Calculated properties

La1 O1 S1 (Cmce, No. 64)
functional: r2SCAN
mass density: 5.29 g/cm³
energy above the lowest-energy combination of other phases: -4 meV/atom
cohesive energy Ec: 6.13 eV atom⁻¹